Simulation summary

LAK on r²SCAN geometries run on wurtzite CdS, space group P6₃mc (No. 186), doped with Ga at 1.39% of the Cd sites (2.8×10^20 cm^-3), periodic impurity array (q = 0), undoped r2SCAN+rVV10 latt. params., w/o SOC (remark: the same calculation in HSE06 missed its lab check) finished: free-carrier optical mass for light polarised along c (rigid-band host, equal electron concentration) = 0.300 m_0, basal-plane (⊥ c) electron conductivity mass of the pristine host under equivalent rigid-band n-type doping = 0.325 m_0
LAK on r²SCAN geometries run on crystalline Si3Ge (P-4m2) with 1.9×10²⁰ cm⁻³ of Al impurities at 0.521% Si-site occupancy, ordered alloy host, neutral dopants in a periodic supercell, site with 2 Si and 2 Ge neighbors, lattice fixed at undoped r2SCAN values, C_2v site, without spin-orbit coupling (remark: the same calculation in HSE06 missed its lab check; another form is close in energy, and other methods may prefer it) finished: hole optical effective mass along c from the rigid bands of the pristine host at equal carrier density = 0.326 m_0, m_opt,⊥c of the pristine host under rigid-band hole doping to the same carrier concentration = 0.330 m_0
TASK on r²SCAN+rVV10 geometries run on 2H-phase MoS2 (P63/mmc) with 1% Sb-for-S substitution (dopant concentration 3.7×10²⁰ cm⁻³), ordered uncharged dopants in a bulk layered crystal, r2SCAN+rVV10-optimized lattice of the undoped material, spin-orbit effects ignored (remark: the same calculation in HSE06 missed its lab check) finished: hole optical effective mass along c from the rigid bands of the pristine host at equal carrier density = 0.874 m_0, m_opt,⊥c of the pristine host under rigid-band hole doping to the same carrier concentration = 0.703 m_0
TASK on r²SCAN geometries run on wurtzite CdSe, space group P6₃mc (No. 186), doped with In at 2.78% of the Cd sites (4.9×10^20 cm^-3), periodic impurity array (q = 0), undoped r2SCAN+rVV10 latt. params., w/o SOC (remark: the same calculation in HSE06 missed its lab check) finished: free-carrier optical mass for light polarised along c (rigid-band host, equal electron concentration) = 0.311 m_0, basal-plane (⊥ c) electron conductivity mass of the pristine host under equivalent rigid-band n-type doping = 0.357 m_0
HSE06 on r²SCAN geometries run on P4̅m2 InAlP2 with S at 6.8×10²⁰ cm⁻³ on 3.12% of P sites, ordered alloy, periodic dopants in charge state q = 0, undoped lattice parameters from r2SCAN, w/o SOC (remark: this method missed its lab check) finished: free-carrier optical mass for light polarised along c (rigid-band host, equal electron concentration) = 0.353 m_0, basal-plane (⊥ c) electron conductivity mass of the pristine host under equivalent rigid-band n-type doping = 0.482 m_0
LAK on r²SCAN geometries run on Sc-doped InGaZnO4 (R3m, 6.25% of Zn sites, 7.7×10²⁰ cm⁻³), Ga/Zn layer-ordered crystal, periodic neutral dopants, pristine r2SCAN cell, no SOC (remark: the same calculation in HSE06 missed its lab check) finished: free-carrier optical mass for light polarised along c (rigid-band host, equal electron concentration) = 0.400 m_0, basal-plane (⊥ c) electron conductivity mass of the pristine host under equivalent rigid-band n-type doping = 0.391 m_0
r²SCAN run on Ta_Ga-doped α-Ga2O3 (R-3c) at 6.25% Ga-site occupancy (2.6×10^21 cm^-3), without spin-orbit coupling, periodic arrangement of neutral dopant atoms, undoped bulk r2SCAN cell dimensions (remark: the same calculation in HSE06 missed its lab check; dopant states pin the Fermi level, so the carrier count is an estimate) finished: free-carrier optical mass for light polarised along c (rigid-band host, equal electron concentration) = 0.403 m_0, basal-plane (⊥ c) electron conductivity mass of the pristine host under equivalent rigid-band n-type doping = 0.385 m_0
r²SCAN run on 4H-SiC (P63mc) doped with 7.6×10²⁰ cm⁻³ Bi (1.56% of the C sublattice), neutral dopant in a periodic supercell, hexagonal site with 4 Si neighbors, undoped r2SCAN lattice parameters, 3m site symmetry, without SOC (remark: the same calculation in HSE06 missed its lab check; another form is close in energy, and other methods may prefer it) finished: free-carrier optical mass for light polarised along c (rigid-band host, equal electron concentration) = 0.556 m_0, basal-plane (⊥ c) electron conductivity mass of the pristine host under equivalent rigid-band n-type doping = 0.375 m_0
r²SCAN run on crystalline Si3Ge (P-4m2) with 3.8×10²⁰ cm⁻³ of Te impurities at 3.12% Ge-site occupancy, ordered alloy, periodic dopants in charge state q = 0, undoped lattice parameters from r2SCAN, w/o SOC (remark: the same calculation in HSE06 missed its lab check) finished: free-carrier optical mass for light polarised along c (rigid-band host, equal electron concentration) = 0.426 m_0, basal-plane (⊥ c) electron conductivity mass of the pristine host under equivalent rigid-band n-type doping = 0.453 m_0
r²SCAN run on Hf-doped α-Ga2O3 (space group R-3c), 1.56% Hf on the Ga sublattice, 6.5×10²⁰ cm⁻³, without spin-orbit coupling, periodic arrangement of neutral dopant atoms, undoped bulk r2SCAN cell dimensions (remark: the same calculation in HSE06 missed its lab check) finished: free-carrier optical mass for light polarised along c (rigid-band host, equal electron concentration) = 0.385 m_0, basal-plane (⊥ c) electron conductivity mass of the pristine host under equivalent rigid-band n-type doping = 0.368 m_0
LAK on r²SCAN geometries run on crystalline GaAlAs2 (P-4m2) with 3.4×10²⁰ cm⁻³ of Mg impurities at 3.12% Al-site occupancy, ordered alloy, periodic dopants in charge state q = 0, undoped lattice parameters from r2SCAN, w/o SOC (remark: the same calculation in HSE06 missed its lab check) finished: hole optical effective mass along c from the rigid bands of the pristine host at equal carrier density = 0.482 m_0, m_opt,⊥c of the pristine host under rigid-band hole doping to the same carrier concentration = 0.484 m_0
TASK on r²SCAN geometries run on Zn2SnO4 (P4122) containing 7.7×10²⁰ cm⁻³ substitutional Si on Zn sites (3.12% site fraction), uncharged dopants in a regular array, each next to 4 oxygen atoms, r2SCAN lattice as before doping, point symmetry 2 at the dopant, SOC ignored (remark: the same calculation in HSE06 missed its lab check; another form is close in energy, and other methods may prefer it) finished: free-carrier optical mass for light polarised along c (rigid-band host, equal electron concentration) = 0.482 m_0, basal-plane (⊥ c) electron conductivity mass of the pristine host under equivalent rigid-band n-type doping = 0.489 m_0
TASK on r²SCAN geometries run on Zn2SnO4 (P4122) with Sb on 12.5% of the Zn sites (3.1×10²¹ cm⁻³), periodic array of neutral dopants, site beside 4 O, at the undoped r2SCAN lattice, site symmetry 2, no spin-orbit coupling (remark: the same calculation in HSE06 missed its lab check) finished: free-carrier optical mass for light polarised along c (rigid-band host, equal electron concentration) = 0.599 m_0, basal-plane (⊥ c) electron conductivity mass of the pristine host under equivalent rigid-band n-type doping = 0.630 m_0
LAK on r²SCAN geometries run on InAlP2 (space group P-4m2) with 12.5% of the In atoms replaced by Cd (1.4×10²¹ cm⁻³), ordered alloy, periodic dopants in charge state q = 0, undoped lattice parameters from r2SCAN, w/o SOC (remark: the same calculation in HSE06 missed its lab check) finished: hole optical effective mass along c from the rigid bands of the pristine host at equal carrier density = 0.758 m_0, m_opt,⊥c of the pristine host under rigid-band hole doping to the same carrier concentration = 0.720 m_0
r²SCAN run on crystalline GaAlAs2 (P-4m2) with 6.8×10²⁰ cm⁻³ of Te impurities at 3.12% As-site occupancy, ordered alloy, periodic dopants in charge state q = 0, undoped lattice parameters from r2SCAN, w/o SOC (remark: the same calculation in HSE06 missed its lab check) finished: free-carrier optical mass for light polarised along c (rigid-band host, equal electron concentration) = 0.387 m_0, basal-plane (⊥ c) electron conductivity mass of the pristine host under equivalent rigid-band n-type doping = 0.306 m_0
HSE06 on r²SCAN geometries run on P-doped Si3Ge (P-4m2, 1.04% of Si sites substituted, 3.8×10²⁰ cm⁻³), ordered alloy, periodic neutral dopants, site beside 4 Si, r2SCAN lattice of the undoped material, site symmetry -42m, SOC not included (remark: this method missed its lab check; another form is close in energy, and other methods may prefer it) finished: free-carrier optical mass for light polarised along c (rigid-band host, equal electron concentration) = 0.350 m_0, basal-plane (⊥ c) electron conductivity mass of the pristine host under equivalent rigid-band n-type doping = 0.470 m_0